{"formula": "ZnGaAsS", "sg": "R3m, no. 160", "case": "point defect In_Ga, 1-in-13 replacement", "xc": "r2SCAN", "computed widest gap near the Fermi level [eV]": 1.405, "computed gap between filled and empty levels [eV]": 1.405}
{"formula": "molybdenite (molybdenum disulphide)", "sg": "P6₃/mmc, no. 194", "xc": "DD-RSH-CAM", "computed widest gap near the Fermi level [eV]": 1.480, "computed gap between filled and empty levels [eV]": 1.480}
{"formula": "thortveitite (scandium disilicate)", "case": "point defect Te_Sc, 1-in-8 replacement", "xc": "HSE06", "computed widest gap near the Fermi level [eV]": 1.893, "computed gap between filled and empty levels [eV]": 1.893, "net spin moment of the cell [μB]": 1, "largest spin moment on one atom [μB]": 0.300}
{"formula": "TiSi3O8", "sg": "P3", "xc": "DD-RSH-CAM", "computed widest gap near the Fermi level [eV]": 10.03, "computed gap between filled and empty levels [eV]": 10.03}
{"formula": "Cs₂Zn₃S₄", "sg": "Ibam, no. 72", "xc": "HSE06", "computed widest gap near the Fermi level [eV]": 3.909, "computed gap between filled and empty levels [eV]": 3.909}
{"formula": "CsCoC₄O₄", "sg": "I-4, no. 82", "case": "point defect N_O, 1-in-16 replacement", "xc": "HSE06", "remark": "doubtful", "computed widest gap near the Fermi level [eV]": 2.603}
{"formula": "rutile TiO2", "sg": "P42/mnm", "experimental value": "band gap = 3.0 eV (rutile, bulk)", "xc": "HSE06", "computed widest gap near the Fermi level [eV]": 3.432, "computed gap between filled and empty levels [eV]": 3.432}
{"formula": "chalcopyrite copper indium telluride", "experimental value": "band gap = 0.95 eV (chalcopyrite, 298 K)", "xc": "PBE0", "computed widest gap near the Fermi level [eV]": 1.596, "computed gap between filled and empty levels [eV]": 1.596}
{"formula": "K₃BP₂", "sg": "C2/c, no. 15", "xc": "HSE06", "computed widest gap near the Fermi level [eV]": 2.353, "computed gap between filled and empty levels [eV]": 2.353}
{"formula": "Na₂PdH₄", "sg": "I4/mmm, no. 139", "xc": "B3LYP", "computed widest gap near the Fermi level [eV]": 3.900, "computed gap between filled and empty levels [eV]": 3.900}
{"formula": "Mg₂PbF₆", "sg": "P-31m, no. 162", "case": "neutral point defect Mgᵢ, 27-atom supercell", "xc": "MS2", "computed widest gap near the Fermi level [eV]": 3.714, "computed gap between filled and empty levels [eV]": 1.196}
{"formula": "ordered Sn₀.₁₂₅Si₀.₃₇₅Ge₀.₅", "sg": "Fmm2, no. 42", "xc": "HSE06", "computed widest gap near the Fermi level [eV]": 1.017, "computed gap between filled and empty levels [eV]": 1.017}
{"formula": "h-BN", "sg": "P63/mmc", "experimental value": "band gap = 6.0 eV (hexagonal)", "xc": "r2SCAN+rVV10", "computed widest gap near the Fermi level [eV]": 4.725, "computed gap between filled and empty levels [eV]": 4.725}
{"formula": "MgCd₂Zn₃Te₆", "sg": "Pmm2, no. 25", "case": "point defect As_Te (site 3 of 6), 1-in-12 replacement", "xc": "MGGAC", "computed widest gap near the Fermi level [eV]": 2.340, "computed gap between filled and empty levels [eV]": 0.000}
{"formula": "Na₃TeH", "sg": "P6₃/mmc, no. 194", "case": "point defect Sb_Te, 1-in-6 replacement", "xc": "HLE17", "computed widest gap near the Fermi level [eV]": 2.474, "computed gap between filled and empty levels [eV]": 0.000}
{"formula": "InGaMgO₄", "sg": "R3m, no. 160", "xc": "PBEsol", "computed widest gap near the Fermi level [eV]": 2.061, "computed gap between filled and empty levels [eV]": 2.061}